First-principles data

Mg2SnGeP4 (I-4) was studied in r²SCAN, where its calculated Kane energy at the minimum direct band gap equals 0.00 eV. Within r²SCAN, defect chalcopyrite Ga2S4Zn is found to have a calculated Kane energy at the minimum direct band gap of 10.37 eV. Within r²SCAN, O4SnZr (Cmmm, No. 65) (gap: own, wavelength: 589, thickness: 500) is found to have a calculated Kane energy at the minimum direct band gap of 0.00 eV. pyrochlore In2Mn2O7 (gap: G0W0, wavelength: 589, thickness: 30) was studied in r2SCAN+rVV10, where its calculated Kane energy at the minimum direct band gap equals 0.78 eV. MgNi4O8 (R-3m, No. 166) (gap: HSE06, wavelength: 589, thickness: 500) was studied in r2SCAN+U, where its calculated Kane energy at the minimum direct band gap equals 0.00 eV. Within r²SCAN, Cd2GeO4 (R-3, No. 148) is found to have a calculated Kane energy at the minimum direct band gap of 0.00 eV. Within r2SCAN+rVV10, Ca3CdO4 (Cmmm) is found to have a calculated Kane energy at the minimum direct band gap of 3.32 eV. Mg3SeS2 (Immm) was studied in r2SCAN+rVV10, where its calculated Kane energy at the minimum direct band gap equals 0.17 eV. Bi2S2Se (Pnma, No. 62) was studied in r²SCAN, where its calculated Kane energy at the minimum direct band gap equals 0.08 eV. In2Mg3Se6 (R3, No. 146) was studied in r²SCAN, where its calculated Kane energy at the minimum direct band gap equals 1.10 eV. Ag2HgS3SeSi (Cm, No. 8) (gap: HSE06, wavelength: 589, thickness: 500) was studied in r²SCAN, where its calculated Kane energy at the minimum direct band gap equals 1.02 eV. Cd2O4Si (R-3, No. 148) (gap: HSE06, wavelength: 589, thickness: 500) was studied in r²SCAN, where its calculated Kane energy at the minimum direct band gap equals 0.00 eV.